With DFT (r2SCAN), we obtain for LiYbSb (Pnma) a CIELAB lightness L* of 65, a CIE 1976 a* coordinate of -1, a CIELAB yellow-blue coordinate b* of -7 and a CIELAB chroma C* of 7.
Calculations on SrCa2LaPt (P4/mmm) with DFT (r2SCAN) yield a CIELAB lightness L* of 79, a CIE 1976 a* coordinate of -1, a CIELAB yellow-blue coordinate b* of 7 and a CIELAB chroma C* of 7.
Calculations on YCo3C (Pm-3m) with DFT (r2SCAN) yield a CIELAB lightness L* of 76, a CIE 1976 a* coordinate of 1, a CIELAB yellow-blue coordinate b* of 8 and a CIELAB chroma C* of 8.
With DFT (r2SCAN), we obtain for TaV$_{2}$W$_{2}$Si$_{10}$ (I4/mmm) a CIELAB lightness L* of 73, a CIE 1976 a* coordinate of 0.00, a CIELAB yellow-blue coordinate b* of 0.00 and a CIELAB chroma C* of 0.00.